Simulation summary

Calculations on interstitial F next to a vacancy of Cu in CuAl (space group C2/m) (vacancy on the 4i Cu site whose nearest neighbor is Al at 2.49 Å, cell with β = 125°) with GGA-PBEsol (remark: not checked against measurements; a lower pair with a displaced host atom isn't counted) yield a formation energy relative to that of F's most stable site (extreme Cu-rich limit, where a native defect costs no energy) of 0.12 eV, a formation energy relative to that of F's most stable site (extreme Al-rich limit, where a native defect costs no energy) of 0.12 eV and a formation energy relative to that of F's most stable site (chemical potentials midway between their two extremes) of 0.12 eV.